Compound, Theory, "Orientationally averaged electronic relative permittivity ε_r,∞", Mean long-wavelength refractive index, Birefringence Δn (n_e − n_o)
alpha-MgLiP, PBEsol, 7.018, 2.649, 0.000